First-principles data

compound & symmetry & case & functional & remark & result \\
\hline
Ti$_2$Mo$_2$Rh & I4/mmm, tetragonal & - & PET-OMat-S (machine-learned potential) & - & formation energy per atom -0.47 eV/atom \\
Zr3NbS8 & R-3m & neutral S interstitial, 24-atom cell, from the pure elements & MS-B86bl & doubtful: it includes the strain energy of another functional's geometry & energy of formation 1.35 eV \\
La$_3$Ga & P6$_3$/mmc, hexagonal & Al at the Ga position (Al$_\text{Ga}$), 1 in 6 & r2SCAN+SOC & - & substitution energy 0.32 eV \\
AgInS$_2$ & Pmn2$_1$, orthorhombic & P at the S position (P$_\text{S}$) (next to 1 Ag and 3 In), 1 in 16 & MACE-MPA-0 (machine-learned potential) & - & substitution energy 0.52 eV \\